PET-OMat-S (machine-learned potential) run on ZnSiN2 (P3m1) finished: bulk modulus B_0 = 162 GPa
DFT-PBEsol run on hexagonal Co2 Fe1 Ni1 (P-6m2) finished: Drude ħω_p (c-axis component) = 5.011 eV, orientation-averaged ρλ product = 6.567 10⁻¹⁶ Ω m², ab-plane ρ × λ = 6.080 10⁻¹⁶ Ω m², c-axis resistivity–mean free path product = 7.821 10⁻¹⁶ Ω m²
DFT-PBEsol run on Li3Ag2F5 (Immm), +1.6% biaxial strain in the (001) plane, other dimensions held finished: ⟨d_NN⟩ = 2.064 Å, minimum first-shell distance around Ag = 2.332 Å, maximum distance from Ag to its first-shell neighbors = 2.609 Å
DFT (LDA) run on monoclinic Al2 As1 In4 N4 P1 (Cm) finished: volume = 16.7 Å^3/atom
DFT-PBE run on monoclinic Al1 Ga1 P1 Sb1 (Pm) (remark: doubtful: it includes the strain energy of another functional's geometry) finished: total-energy difference E − E(ordered Pmm2) = -0.506 meV per atom
DFT-PBEsol run on rhombohedral Hf1 O3 Zn1 (R3c) (remark: doubtful: it includes the strain energy of another functional's geometry) finished: formation enthalpy = -2.78 eV atom⁻¹
DFT (LDA) run on monoclinic O4 Sc1 Ta1 (P2_1), +3% biaxial strain in the (100) plane finished: calculated minimum vertical band gap = 3.136 eV
DFT-PBE run on rhombohedral Na2 Nb1 O6 Ta1 (R3), +0.5% uniaxial strain along [0001] finished: volume = 12.3 Å^3/atom
rSCAN run on orthorhombic K2 Te3 (Pnma), +2.25% biaxial strain in the (001) plane (remark: doubtful: the k-points may have missed a band edge, or a crossing of bands) finished: calculated minimum vertical band gap = 1.150 eV
DFT-PBEsol run on hexagonal Li1 N1 Ru1 (P6_3mc), +2.4% biaxial strain in the (0001) plane finished: volume = 12.7 Å^3/atom
HSE03 run on tetragonal Ba1 Bi1 F1 Zn1 (P4/nmm) finished: calculated electronic band gap = 0.00 eV
DFT (LDA) run on monoclinic B1 Ga1 N4 Y2 (Cm) finished: electron effective mass m* = 0.34 mₑ